Simulation summary

| Crystal | Space group | Method | Result |
|---|---|---|---|
| Hf2InN | R-3m | r²SCAN | D_calc 12.03 g/cm^3; mean NN distance 2.456 Å; unit-cell parameter a 3.226 Å; unit cell dimension c 22.32 Å; mean distance d_avg of the 3 nearest atoms from the Hf site 2.245 Å |
| SrCa3Te2S2 | Cmmm | r²SCAN | D_calc 3.749 g/cm^3; mean NN distance 3.048 Å; unit-cell parameter a 8.666 Å; b 12.44 Å; unit cell dimension c 4.334 Å; average nearest-neighbor distance around S (CN = 6) 3.079 Å |
| In2CrN3 | C2/m, No. 12 | GGA-PBEsol | D_calc 7.859 g/cm^3; mean NN distance 2.191 Å; unit-cell parameter a 14.01 Å; b 3.185 Å; unit cell dimension c 3.147 Å; lattice angle β of the conventional cell 103.0 deg |
| Ac4N2Se3 | C2/m | GGA-PBEsol | D_calc 7.907 g/cm^3; mean NN distance 2.602 Å; unit-cell parameter a 14.11 Å; b 4.248 Å; unit cell dimension c 9.939 Å; lattice angle β of the conventional cell 124.2 deg |
| Zn3Ir | I4/mmm, No. 139 | r²SCAN | D_calc 11.87 g/cm^3; mean NN distance 2.597 Å; unit-cell parameter a 3.672 Å; unit cell dimension c 8.057 Å; mean distance d_avg of the 12 nearest atoms from the Ir site 2.683 Å |
| SrPb2O2I2 | C2/m, No. 12 | r²SCAN+rVV10 | D_calc 6.635 g/cm^3; mean NN distance 2.555 Å; unit-cell parameter a 13.42 Å; b 4.102 Å; unit cell dimension c 8.702 Å; lattice angle β of the conventional cell 124.6 deg |
| Mg2Co3In | Cmmm, No. 65 | GGA-PBEsol | D_calc 6.875 g/cm^3; mean NN distance 2.597 Å; unit-cell parameter a 4.233 Å; b 12.71 Å; unit cell dimension c 3.054 Å; mean distance d_avg of the 8 nearest atoms from the Co site 2.611 Å |
| HfSnS2Se2 | Cm, No. 8 | r²SCAN+D3(BJ) | D_calc 5.847 g/cm^3; mean NN distance 2.589 Å; unit-cell parameter a 13.66 Å; b 3.710 Å; unit cell dimension c 6.498 Å; lattice angle β of the conventional cell 116.4 deg |
| NbZr5N6 | P4/mmm | GGA-PBEsol | D_calc 7.569 g/cm^3; mean NN distance 2.240 Å; unit-cell parameter a 3.197 Å; unit cell dimension c 13.59 Å; mean distance d_avg of the 6 nearest atoms from the Nb site 2.256 Å |
| Li2Al | Cmcm, No. 63 | GGA-PBEsol | D_calc 1.401 g/cm^3; mean NN distance 2.692 Å; unit-cell parameter a 4.576 Å; b 9.532 Å; unit cell dimension c 4.442 Å; mean distance d_avg of the 14 nearest atoms from the Al site 2.932 Å |
| MgZnTe2 | P-31m, No. 162 | r²SCAN | D_calc 5.705 g/cm^3; mean NN distance 2.921 Å; unit-cell parameter a 7.209 Å; unit cell dimension c 6.691 Å; average nearest-neighbor distance around Mg (CN = 6) 2.932 Å; average nearest-neighbor distance around Zn (CN = 6) 2.924 Å |
| Pt8Cu2ZnHg | I4/mmm, No. 139 | r²SCAN | D_calc 18.20 g/cm^3; mean NN distance 2.707 Å; unit-cell parameter a 3.941 Å; unit cell dimension c 22.96 Å; mean distance d_avg of the 12 nearest atoms from the Cu site 2.682 Å |